Simulation summary

[GGA-PBE] Ru2PtNi (P2/m, no. 10): Ru-site bond length averaged over the 12 nearest neighbours = 2.680 Å